{"formula": "Cu", "sg": "Fm-3m", "case": "tensile axis ∥ [211], all other σij = 0", "xc": "r2SCAN meta-GGA", "remark": "past the first instability in r2SCAN", "distance between the Cu-Cu neighbours that the load stretches most (at 10% tensile strain) [Å]": 2.702, "distance between the Cu-Cu neighbours that the load stretches most (at 12.5% tensile strain) [Å]": 2.750, "distance between the Cu-Cu neighbours that the load stretches most (at 15% tensile strain) [Å]": 2.798, "distance between the Cu-Cu neighbours that the load stretches most (at 17.5% tensile strain) [Å]": 2.846, "distance between the Cu-Cu neighbours that the load stretches most (at 20% tensile strain) [Å]": 2.895, "distance between the Cu-Cu neighbours that the load stretches most (at 22.5% tensile strain) [Å]": 2.944}